A Ni dopant on a Co site in half-Heusler MnCoSb (1/8 substitution) was studied in PBE, where its average DOS within approximately ±0.4 eV of the Fermi level equals 0.592 states/eV per atom, its total magnetic moment per cell equals 25.03 Bohr magnetons and its maximum local spin moment equals 3.321 Bohr magnetons. Within PBEsol+SOC, trigonal ScZr2CN2 (P3m1, No. 156) is found to have an average DOS within approximately ±0.4 eV of the Fermi level of 0.201 states/eV per atom.